When Ni at the Mg position in rutile magnesium difluoride is calculated with r2SCAN (remark: this charge state isn't settled), the nearest-neighbour Ni–F distance, charge state 0 is 2.00 Å, the Ni off-site displacement, q = 0 is 0.00 Å, the nearest-neighbour Ni–F distance, charge state -1 is 2.04 Å and the Ni off-site displacement, q = -1 is 0.00 Å.
When Ni at an interstitial site in rhombohedral aluminium trifluoride is calculated with DD-RSH-CAM, the nearest-neighbour Ni–F distance, charge state +2 is 2.03 Å, the nearest-neighbour Ni–F distance, charge state +1 is 2.11 Å, the nearest-neighbour Ni–F distance, charge state -1 is 1.82 Å and the nearest-neighbour Ni–F distance, charge state -2 is 1.95 Å.